Q: What does LAK on r2SCAN geometries give for an In atom (neighbours O at 2.09, 2.17, 2.19, 2.34, 2.36 and 2.40 Å; nearest metal Ga at 3.00 Å; 5.04 Å from the defect) at an O vacancy holding one H (charge 0; as H on metal; the missing O was bonded to 2 In and 1 Zn; nearest metals In at 2.1 Å, Zn at 2.2 Å, In at 2.4 Å, Ga at 3.1 Å and Ga at 3.8 Å) in reduced-density amorphous InGaZnO₄ (ρ = 4.75 g cm⁻³) (remark: not checked against measurements; a learned potential made the glass; it may ionize in a larger cell; the isotropic part lacks core polarization; this form is never the stable one in HSE06)?
A: The ¹¹⁵In Fermi contact hyperfine coupling is 326 MHz, the smallest-magnitude eigenvalue of the In-115 hyperfine matrix is 319 MHz, the principal hyperfine parameter Aii of ¹¹⁵In (second largest in magnitude) is 320 MHz and the strongest principal hyperfine coupling to the indium-115 nucleus is 339 MHz.